Crystal & Symmetry & System & Theory & Remark & Surface formation energy [J m⁻²] \\
\hline
TaSnSe2(11-20) surface & P-6m2, no. 187 & thickness t = 10.2 Å & r2SCAN meta-GGA & - & 0.83 \\
Cs3Rb3Bi2(11-20) surface & P3m1, no. 156 & thickness t = 6.4 Å & r2SCAN meta-GGA & - & 0.15 \\
Ag4Sn(110) surface & I4/m, no. 87 & thickness t = 9.2 Å & DFT (PBEsol) & - & 1.09 \\
aluminium telluride (Al2Te3) & Cc, no. 9 & (010) facet, thickness t = 6.3 Å & DFT-LDA & doubtful: it includes the strain energy of another functional's geometry & 0.44 \\
Nb2VAu2(001) surface & I4/mmm, no. 139 & thickness t = 15.2 Å & r2SCAN meta-GGA & - & 1.53 \\
TaCo2B4(100) surface & Immm, no. 71 & thickness t = 7.6 Å & r2SCAN meta-GGA & - & 3.34 \\
MnFe2Ni & R-3m & (11-20) surface, 6.1 Å film & PET-OMat-S (machine-learned potential) & - & 2.50 \\
cobalt phosphosulfide (CoPS) & Pca21, no. 29 & (100) facet, thickness t = 8.0 Å & SevenNet-0 (machine-learned potential) & - & 0.61 \\